{"compound": "solid Ba(C5Me5)2(thf)2", "system": "molecular crystal, space group C2/c, 4 formula units per primitive cell", "method": "r2SCAN-D4//rev-vdW-DF2", "remark": "the same calculation in rev-vdW-DF2 missed its lab check on differences between like compounds", "sublimation enthalpy at 298 K [kJ/mol]": 165.6}
{"compound": "solid Pb(C6H12NS2)2 (C6H12NS2 has SMILES CCN(C(=S)[S-])C(C)C)", "system": "molecular crystal, space group C2/c, 2 formula units per primitive cell", "method": "PBE0-D4//rev-vdW-DF2", "remark": "the same calculation in rev-vdW-DF2 missed its lab check on differences between like compounds", "sublimation enthalpy at 298 K [kJ/mol]": 159.2}
{"compound": "the sublimation In2(mmp)2(Me)4(s) → In2(mmp)2(Me)4(g)", "system": "molecular crystal, space group P21/c, 2 formula units per primitive cell", "method": "r2SCAN+rVV10//rev-vdW-DF2", "remark": "the same calculation in rev-vdW-DF2 missed its lab check on differences between like compounds", "sublimation enthalpy at 298 K [kJ/mol]": 123.0}
{"compound": "solid C15H30N3O6Sb (SMILES CCN(CC)C(=O)[O][Sb]([O]C(=O)N(CC)CC)[O]C(=O)N(CC)CC)", "system": "molecular crystal, space group R-3, 2 formula units per primitive cell", "method": "rev-vdW-DF2", "remark": "this method missed its lab check on differences between like compounds; this functional's sublimation energies depend on the pseudopotentials", "sublimation enthalpy at 298 K [kJ/mol]": 177.7}
{"compound": "solid Ba(C11H21N2)2 (C11H21N2 has SMILES CC(=CC(C)=NC(C)C)[N-]C(C)C)", "system": "molecular crystal, space group C2/c, 2 formula units per primitive cell, hypothetical packing copied from the Sr analogue", "method": "r2SCAN-D4//rev-vdW-DF2", "remark": "the same calculation in rev-vdW-DF2 missed its lab check on differences between like compounds", "sublimation enthalpy at 298 K [kJ/mol]": 130.0}